At the r2SCAN+rVV10 level, the 121Sb Mössbauer spectrum of Ba3Au4Sb4 (C2/m) shows a mean isomer shift against InSb of 0.43 mm/s.
According to r2SCAN+rVV10, the 121Sb Mössbauer spectrum of Sr3GdSb3 (Cc) has a mean isomer shift against InSb of 1.40 mm/s.
At the r2SCAN+rVV10 level, the 121Sb Mössbauer resonance in ordered ThSb₀.₅As₀.₂₅P₀.₂₅ (P2/m) shows a mean isomer shift against InSb of 1.38 mm/s.
At the r2SCAN meta-GGA level, the 121Sb Mössbauer resonance in magnesium tantalum cobalt antimonide MgTa₂Co₃Sb₃ (Cc) shows a mean isomer shift against InSb of 3.07 mm/s.
At the r2SCAN meta-GGA level, the 121Sb Mössbauer resonance in NbSb₃(PO₄)₆ (R3) shows a mean isomer shift against InSb of 2.37 mm/s.
According to r2SCAN meta-GGA, the 121Sb Mössbauer spectrum of NbVRu2Sb2 (Pm) has a mean isomer shift against InSb of 2.80 mm/s.
At the r2SCAN+rVV10 level, the 121Sb Mössbauer resonance in GeSb₂Se₄ (R3m) shows a mean isomer shift against InSb of -7.07 mm/s.
At the r2SCAN meta-GGA level, the 121Sb Mössbauer resonance in Ni₁₂SiSb₃ (P4/mmm) shows a mean isomer shift against InSb of 3.00 mm/s.